First-principles data

formula; symmetry; functional; mixing energy relative to CrB and MoB in the Cmcm structure [meV per atom]
CrMoB2; Amm2, #38; PET-OMat-S (machine-learned potential); 31.55